Calculated properties

We ran B3LYP on BiTeI (P3m1) (remark: it relaxed far from the starting structure) and found that its highest Γ-point phonon frequency including LO-TO splitting is 146 cm⁻¹.
We ran DFT-PBE on sulvanite Cu3VS4 (P-43m) and found that its highest Γ-point phonon frequency including LO-TO splitting is 443 cm⁻¹.
We ran DFT (LDA) on ilmenite NiTiO3 (R-3) and found that its highest Γ-point phonon frequency including LO-TO splitting is 660 cm⁻¹.
We ran r2SCAN+D3 on galena (PbS) (Fm-3m) and found that its highest Γ-point phonon frequency including LO-TO splitting is 224 cm⁻¹ and its wavenumber of the LO mode at the zone centre is 224 cm⁻¹. Experimentally, it has a zone-centre LO phonon of 212 cm⁻¹ (NaCl type, 300 K).
When rock-salt TiN (Fm-3m) is calculated with SCAN (remark: the same as without the splitting, since it is a metal in SCAN), the highest Γ-point phonon frequency including LO-TO splitting is 531 cm⁻¹.
We ran revPBE+D3 on Na2IrO3 (C2/m) (remark: the same as without the splitting, since it is a metal in revPBE+D3) and found that its highest Γ-point phonon frequency including LO-TO splitting is 538 cm⁻¹.
When AlB2-type MgB2 is calculated with BEEF-vdW (remark: the same as without the splitting, since it is a metal in BEEF-vdW), the highest Γ-point phonon frequency including LO-TO splitting is 681 cm⁻¹.
We ran DFT-r2SCAN on Mn3 O4 (I4_1/amd) (remark: with HSE06's ε∞) and found that its highest Γ-point phonon frequency including LO-TO splitting is 708 cm⁻¹.
When Al1 C2 Ti3 (P6_3/mmc) is calculated with AM05 (remark: the same as without the splitting, since it is a metal in AM05), the highest Γ-point phonon frequency including LO-TO splitting is 675 cm⁻¹.
When F6 Rb2 Zr1 (P-3m1) is calculated with DFT-r2SCAN, the highest Γ-point phonon frequency including LO-TO splitting is 583 cm⁻¹.
We ran DFT (LDA) on covellite CuS (P63/mmc) (remark: the same as without the splitting, since it is a metal in LDA) and found that its highest Γ-point phonon frequency including LO-TO splitting is 456 cm⁻¹.
When rock-salt EuS is calculated with HSEsol, the highest Γ-point phonon frequency including LO-TO splitting is 258 cm⁻¹ and the wavenumber of the LO mode at the zone centre is 258 cm⁻¹. As measured, EuS (Fm-3m) has a zone-centre LO phonon of 266.5 cm⁻¹ (cubic, IR measurement).